Co-Pd compound Co2Pd (P-3m1, no. 164), +0.75% uniaxial strain along [0001]
functional: LDA
density of states within about 0.2 eV of the Fermi energy: 0.929 states/eV per atom
average electron speed at the Fermi level: 3.572 10⁵ m/s
DOS spin polarization near EF: -59.75 %
highest spin magnetic moment among all atomic sites: 1.783 μB

simple cubic Bi
functional: GGA-PBEsol
calculated density: 10.38 g/cm3
mean nearest-neighbor separation: 3.222 Å
lattice constant a: 3.222 Å
average of the 6 shortest interatomic distances from the Bi site: 3.222 Å
measured: Bi (R-3m): density 9.747 g/cm³ (at STP)

SnGeO2 (P4/nmm), +4.5% biaxial strain in the (001) plane
functional: LDA
volume: 15.6 Å³/atom

ScFe5 (P6/mmm), at 2 GPa
functional: GGA-PBE
relative volume variation: -1.370 %